Calculations on C₁₁H₁₂ClFN₂O₂ in P1̄, no. 2 with r²SCAN+rVV10 yield a mean Bader basin volume (C) of 8.5 Å³, a mean Bader basin volume (H) of 5.6 Å³, a mean Bader basin volume (O) of 18.1 Å³, a mean Bader basin volume (N) of 14.9 Å³, a mean Bader basin volume (Cl) of 29.0 Å³ and a mean Bader basin volume (F) of 14.4 Å³.

Calculations on Ti₂ZnGe₃ in Amm2, no. 38 with r2SCAN yield a mean Bader basin volume (Ti) of 10.8 Å³, a mean Bader basin volume (Zn) of 14.3 Å³ and a mean Bader basin volume (Ge) of 19.4 Å³.

Calculations on Sc₃TiCu₂ in P4mm, no. 99 with r2SCAN yield a mean Bader basin volume (Sc) of 15.7 Å³, a mean Bader basin volume (Ti) of 17.6 Å³ and a mean Bader basin volume (Cu) of 23.7 Å³.

Calculations on Gd₄Si₃S₁₂ in P2₁/c, no. 14 with r2SCAN yield a mean Bader basin volume (Gd) of 17.1 Å³, a mean Bader basin volume (Si) of 5.3 Å³ and a mean Bader basin volume (S) of 30.0 Å³.